First-principles data

Ca3BN2Br3 (R32), +3% biaxial strain in the (0001) plane
functional: r2SCAN
remark: doubtful
hole effective mass (harmonic mean over directions): 3.775 m₀

cubic AlP
functional: PBEsol
theoretical minimum vertical band gap: 3.133 eV
experiment: smallest direct gap = 3.6 eV (298 K)

orthorhombic Nb2CuAl (Pmmm, orthorhombic), (001)-plane biaxial strain: -1%
functional: r2SCAN
cell volume per atom: 15.6 A^3/atom

hexagonal TiMoTe4 (P-6m2, hexagonal)
functional: rVV10
unit-cell parameter a: 3.693 Å
c-axis length: 13.96 Å
D_calc: 6.590 g/cm3
average nearest-neighbor distance: 2.791 Å
shortest bond length from Mo to its first coordination sphere: 2.783 Å
maximum distance from Mo to its first-shell neighbors: 2.783 Å

Y2TaNbO8 (C2), +1.5% uniaxial strain along [010]
functional: RPBE
theoretical band gap Eg: 3.72 eV

rhombohedral Pb2Zn3S4Se (R3m, rhombohedral)
functional: PBEsol
electron effective mass: 0.58 m₀

TiAs (P63/mmc), -1% uniaxial strain along [1-100]
functional: LDA
cell volume per atom: 16.3 A^3/atom

tetragonal Tl5Te3 (I4/mcm, tetragonal), (100)-plane biaxial strain: -1%
functional: PET-OMat-S (machine-learned potential)
strain energy per atom: 0.855 meV/atom
average of the two in-plane principal stresses (tension taken as positive): -0.435 GPa

orthorhombic Ag3Cu3Sn2 (Pmm2, orthorhombic), (100)-plane biaxial strain: -0.5%
functional: PBEsol
electronic density of states near the Fermi level (within about 0.2 eV): 0.264 states/eV per atom
strain energy per atom: 0.320 meV/atom
average of the two in-plane principal stresses (tension taken as positive): -0.633 GPa

Mo3ReS5Se3 (P3m1), +1.6% biaxial strain in the (0001) plane
functional: optB88-vdW
net spin moment: 0.02 μB/atom

Ni3Cu3Sn2 (R-3m), at 15 GPa
functional: PBE
electronic density of states near the Fermi level (within about 0.2 eV): 0.422 states/eV per atom

AlB3N4 (Imm2), at 1.5 GPa
functional: PBE+D3(BJ)
maximum distance from Al to its first-shell neighbors: 1.695 Å
volume change: -4.011 %